DFT results

Compound & System & Theory & Remark & min(a_pc, b_pc, c_pc) [angstrom] & Middle pseudocubic lattice parameter [angstrom] & Longest cell edge in the pseudocubic setting [angstrom] \\
\hline
vacancy-compensated Gd-doped Hf₀.₅Zr₀.₅O₂ in the antipolar Pbca structure, 6.25% Gd on cation sites, 1.56% V_O on O sites & in-plane lattice fixed to the polar phase's (111) plane at +1% biaxial strain, most stable orientation of this phase, one Hf₁₅Zr₁₅Gd₂O₆₃ special quasirandom structure & PBEsol & not checked against measurements & 5.054 & 5.108 & 5.268 \\
vacancy-compensated La-doped HfO₂ in the antipolar Pbca structure, 18.8% La on cation sites, 4.69% V_O on O sites & zero external stress, random alloy modelled by one Hf₂₆La₆O₆₁ SQS & r2SCAN & not checked against measurements; the antipolar phase is strongly distorted & 5.134 & 5.176 & 5.306 \\
monoclinic (P21/c) Hf0.5Zr0.5O2 with Sr on 6.25% of the cation sites and compensating vacancies on 3.12% of the O sites & clamped to the polar phase's (111) plane at +2% biaxial strain, in its own lowest orientation, one quasi-random Hf15Zr15Sr2O62 cell & PBEsol & not checked against measurements & 4.970 & 5.147 & 5.332 \\
vacancy-compensated Ca-doped ZrO₂ in the antipolar Pbca structure, 3.12% Ca on cation sites, 1.56% V_O on O sites & in-plane lattice fixed to the polar phase's (001) plane at -1% biaxial strain, most stable orientation of this phase, one Zr₃₁CaO₆₃ special quasirandom structure & r2SCAN & not checked against measurements & 5.025 & 5.142 & 5.235 \\